Computed values

Compound, Symmetry, Case, Functional, Volume [Å³ per atom]
Pb3S2Cl2, C2/m, -, mBEEF, 32.4
MnIrPtAl, F-43m, -, MS0, 13.9
SrMgZnGa2, I-4m2, at 2 GPa, HSE06, 21.6
Sc3Sb2Se, Immm, -, PBEsol, 22.8